compound; case; functional; remark; result
amorphous multicomponent oxide with In, Ga and Zn cations in a mole ratio of 5:1:6; "O atom (bonded to 1 In, 1 Ga and 1 Zn; 2.50 Å from the defect) at an O vacancy holding one H (charge -1; as H on metal; the missing O was bonded to 1 In, 1 Ga and 1 Zn; nearest metals Ga at 1.6 Å, In at 2.2 Å, Zn at 2.9 Å, In at 3.3 Å and In at 3.5 Å)"; HSE06 on r²SCAN geometries; "such values missed their lab check; a learned potential made the glass; it may ionize in a larger cell; metals trap two of the electrons, and in HSE06 such forms are almost never as stable as charge +1"; ¹⁷O quadrupole coupling constant (C_Q) 5.19 MHz
amorphous InGaZnO4 cooled from the melt at 270 K/ps; O atom (bonded to 1 In, 1 Ga and 1 Zn at 1.91 to 2.08 Å), defect-free, quenched sample 5; LAK on r²SCAN geometries; "such values missed their lab check; a learned potential made the glass"; ¹⁷O quadrupole coupling constant (C_Q) -3.33 MHz
amorphous multicomponent oxide with In, Ga and Zn cations in a mole ratio of 4:1:1; "O atom (bonded to 4 In; to 3 In without the defect; 2.76 Å from the defect) at interstitial H (charge +1; as a hydroxyl; nearest metals Zn at 2.2 Å, Zn at 2.3 Å, In at 2.7 Å, In at 2.7 Å and In at 2.8 Å)"; LAK on r²SCAN geometries; "such values missed their lab check; a learned potential made the glass; includes a lasting rearrangement of the glass"; ¹⁷O quadrupole coupling constant (C_Q) 3.69 MHz
amorphous multicomponent oxide with In, Ga and Zn cations in a mole ratio of 3:1:2; O atom (bonded to 2 Ga and 1 Zn at 1.83 to 1.96 Å), defect-free, quenched sample 1; r2SCAN meta-GGA; "such values missed their lab check; a learned potential made the glass"; "¹⁷O quadrupole coupling constant (C_Q) 5.35 MHz; quadrupolar asymmetry 0.19"
amorphous ternary oxide containing indium and zinc in a mole ratio of 1 to 1; O atom (bonded to 2 In and 1 Zn at 1.91 to 2.05 Å), defect-free, quenched sample 1; r²SCAN with semicore states; "such values missed their lab check; a learned potential made the glass"; ¹⁷O quadrupole coupling constant (C_Q) 5.20 MHz
Ga2O3 (amorphous); O atom (bonded to 3 Ga at 1.87 to 1.95 Å), defect-free, quenched sample 4; LAK on r²SCAN geometries; "such values missed their lab check; a learned potential made the glass"; ¹⁷O quadrupole coupling constant (C_Q) 5.51 MHz
amorphous In-Ga-Zn oxide (In:Ga:Zn = 1:2:1); O atom (bonded to 2 In and 2 Ga at 1.92 to 2.42 Å), defect-free, quenched sample 4; r²SCAN with semicore states; "such values missed their lab check; a learned potential made the glass"; ¹⁷O quadrupole coupling constant (C_Q) -2.77 MHz
amorphous multicomponent oxide with In, Ga and Zn cations in a mole ratio of 1:3:6; "O atom (bonded to 2 Ga and 1 Zn; 3.30 Å from the defect) at an O vacancy (charge +2; the missing O was bonded to 1 Ga and 3 Zn; nearest metals Zn at 2.1 Å, Ga at 2.3 Å, Zn at 2.5 Å, Zn at 2.6 Å and Zn at 3.1 Å)"; LAK on r²SCAN geometries; "such values missed their lab check; a learned potential made the glass; includes a lasting rearrangement of the glass"; ¹⁷O quadrupole coupling constant (C_Q) 4.00 MHz
amorphous In-Ga-Zn oxide (In:Ga:Zn = 1:1:2); O atom (bonded to 2 In and 2 Zn at 1.84 to 2.12 Å), defect-free, quenched sample 2; r2SCAN meta-GGA; "such values missed their lab check; a learned potential made the glass"; "¹⁷O quadrupole coupling constant (C_Q) 2.16 MHz; quadrupolar asymmetry 0.86"
amorphous ternary oxide containing indium and gallium in a mole ratio of 1 to 1; O atom (bonded to 4 In at 2.16 to 2.25 Å), defect-free, quenched sample 3; LAK on r²SCAN geometries; "such values missed their lab check; a learned potential made the glass"; ¹⁷O quadrupole coupling constant (C_Q) 3.50 MHz
amorphous In-Ga-Zn oxide (In:Ga:Zn = 2:2:1); "O atom (bonded to 2 In and 1 Ga; 2.47 Å from the defect) at interstitial H (charge -1; as a hydroxyl; nearest metals Ga at 2.7 Å, In at 2.7 Å, In at 2.8 Å, In at 2.9 Å and In at 3.1 Å)"; LAK on r²SCAN geometries; "such values missed their lab check; a learned potential made the glass; metals trap two of the electrons, and in HSE06 such forms are almost never as stable as charge +1"; ¹⁷O quadrupole coupling constant (C_Q) 5.05 MHz